Relaxed structures from a DFT study of Ti(CH3)Cl2 adsorbed on Si/Ti-terminated Ti5Si3(0001)

They can include metastable forms and reference structures, such as a clean host or a free molecule. Learned potentials proposed many of the starting structures, and made any amorphous part.

A slab (CCl2H3Si36Ti55, net moment 2 μB), relaxed in rev-vdW-DF2 with the first 48 atoms held:
97
Lattice="12.894 0 0 -6.447 11.1665 0 0 0 25" pbc="T T F"
Si 6.447 0.807 6
Si 2.525 1.458 6
Si 10.369 1.458 6
Ti 0 1.858 6
Ti 4.838 2.793 6
Ti 8.056 2.793 6
Si 0 4.529 6
Si 3.922 5.18 6
Si 8.972 5.18 6
Ti 6.447 5.58 6
Ti -1.609 6.515 6
Ti 1.609 6.515 6
Si 6.447 8.251 6
Si -2.525 8.902 6
Si 2.525 8.902 6
Ti 0 9.303 6
Ti -4.838 10.237 6
Ti 4.838 10.237 6
Ti 4.298 0 7.276
Ti 8.596 0 7.276
Ti -2.149 3.722 7.276
Ti 2.149 3.722 7.276
Ti -4.298 7.444 7.276
Ti 4.298 7.444 7.276
Ti 1.609 0.929 8.552
Ti 11.285 0.929 8.552
Ti 6.447 1.864 8.552
Si 3.922 2.264 8.552
Si 8.972 2.264 8.552
Si 0 2.915 8.552
Ti 4.838 4.651 8.552
Ti 8.056 4.651 8.552
Ti 0 5.586 8.552
Si -2.525 5.987 8.552
Si 2.525 5.987 8.552
Si 6.447 6.637 8.552
Ti -1.609 8.373 8.552
Ti 1.609 8.373 8.552
Ti 6.447 9.308 8.552
Si -3.922 9.709 8.552
Si 3.922 9.709 8.552
Si 0 10.36 8.552
Ti 4.298 0 9.829
Ti 8.596 0 9.829
Ti -2.149 3.722 9.829
Ti 2.149 3.722 9.829
Ti -4.298 7.444 9.829
Ti 4.298 7.444 9.829
Ti 0.001 1.806 11.037
Ti 1.558 6.538 11.045
Si 6.449 0.777 11.086
Si 2.562 1.458 11.144
Si 10.341 1.468 11.086
Ti 4.877 2.823 11.069
Ti 8.039 2.803 11.072
Si 9 5.197 11.088
Ti 6.452 5.548 11.075
Ti -1.584 6.536 11.081
Si 6.446 8.212 11.093
Si -2.56 8.918 11.096
Si 2.546 8.919 11.08
Ti -0.005 9.283 11.069
Ti -4.874 10.242 11.079
Ti 4.857 10.243 11.075
Si -0.014 4.483 11.175
Si 3.892 5.216 11.152
Ti 2.168 3.707 12.427
Ti 10.702 3.717 12.526
Ti 8.591 7.435 12.542
Ti 4.304 7.48 12.528
Ti -2.136 11.15 12.529
Ti 2.153 11.164 12.536
Ti 11.306 0.907 13.447
Ti 6.471 1.886 13.443
Ti 1.568 8.372 13.437
Si -0.003 2.884 13.479
Ti 8.041 4.63 13.458
Si 2.484 6.009 13.502
Ti -1.595 8.367 13.466
Ti 6.442 9.307 13.472
Si 3.974 2.28 13.577
Ti 1.656 0.952 13.686
Si 8.953 2.265 13.683
Ti 4.735 4.677 13.71
Ti 0.002 5.519 13.735
Si -2.503 5.997 13.668
Si 6.437 6.599 13.657
Si -3.944 9.716 13.659
Si 3.94 9.726 13.683
Si 0.001 10.34 13.669
Ti 2.252 3.737 15.062
H 5.18 4.739 15.835
C 4.069 4.639 15.941
Cl 1.814 1.566 16.06
Cl 0.44 5.022 16.092
H 3.731 5.577 16.412
H 3.961 3.812 16.677

A slab (CCl2H3Si36Ti55, net moment 1 μB), relaxed in rev-vdW-DF2 with the first 48 atoms held:
97
Lattice="12.894 0 0 -6.447 11.1665 0 0 0 25" pbc="T T F"
Si 6.447 0.807 6
Si 2.525 1.458 6
Si 10.369 1.458 6
Ti 0 1.858 6
Ti 4.838 2.793 6
Ti 8.056 2.793 6
Si 0 4.529 6
Si 3.922 5.18 6
Si 8.972 5.18 6
Ti 6.447 5.58 6
Ti -1.609 6.515 6
Ti 1.609 6.515 6
Si 6.447 8.251 6
Si -2.525 8.902 6
Si 2.525 8.902 6
Ti 0 9.303 6
Ti -4.838 10.237 6
Ti 4.838 10.237 6
Ti 4.298 0 7.276
Ti 8.596 0 7.276
Ti -2.149 3.722 7.276
Ti 2.149 3.722 7.276
Ti -4.298 7.444 7.276
Ti 4.298 7.444 7.276
Ti 1.609 0.929 8.552
Ti 11.285 0.929 8.552
Ti 6.447 1.864 8.552
Si 3.922 2.264 8.552
Si 8.972 2.264 8.552
Si 0 2.915 8.552
Ti 4.838 4.651 8.552
Ti 8.056 4.651 8.552
Ti 0 5.586 8.552
Si -2.525 5.987 8.552
Si 2.525 5.987 8.552
Si 6.447 6.637 8.552
Ti -1.609 8.373 8.552
Ti 1.609 8.373 8.552
Ti 6.447 9.308 8.552
Si -3.922 9.709 8.552
Si 3.922 9.709 8.552
Si 0 10.36 8.552
Ti 4.298 0 9.829
Ti 8.596 0 9.829
Ti -2.149 3.722 9.829
Ti 2.149 3.722 9.829
Ti -4.298 7.444 9.829
Ti 4.298 7.444 9.829
Ti 4.862 2.806 11.042
Ti 8.032 2.806 11.041
Ti 6.447 5.544 11.039
Si 2.563 1.479 11.114
Si 10.33 1.48 11.115
Ti 0 1.828 11.095
Si 0 4.506 11.069
Si 3.889 5.198 11.147
Si 9.004 5.197 11.146
Ti -1.574 6.537 11.059
Ti 1.572 6.537 11.057
Si 6.447 8.201 11.12
Si -2.547 8.915 11.069
Si 2.545 8.914 11.068
Ti 0 9.262 11.054
Ti -4.867 10.252 11.093
Ti 4.866 10.252 11.095
Si 6.447 0.771 11.156
Ti -2.1 3.731 12.533
Ti 2.1 3.729 12.533
Ti -4.263 7.479 12.532
Ti 4.263 7.483 12.532
Ti -2.169 11.125 12.535
Ti 2.17 11.123 12.535
Ti 1.611 0.929 13.479
Ti 11.283 0.93 13.479
Ti 0 5.568 13.454
Ti -1.629 8.378 13.452
Ti 1.628 8.378 13.452
Ti 6.448 9.304 13.481
Ti 6.447 1.925 13.626
Si 3.913 2.257 13.57
Si 8.981 2.256 13.568
Ti 4.854 4.644 13.592
Ti 8.04 4.644 13.593
Si -2.474 6.013 13.63
Si 2.476 6.012 13.626
Si 6.447 6.653 13.556
Si 0 10.297 13.596
Si 0 2.865 13.734
Si -3.965 9.733 13.73
Si 3.967 9.734 13.734
H 6.444 0.659 15.576
Ti 6.446 3.735 15.711
C 6.446 1.67 16.032
Cl 4.469 4.826 16.105
Cl 8.424 4.824 16.105
H 5.543 1.71 16.677
H 7.35 1.706 16.676
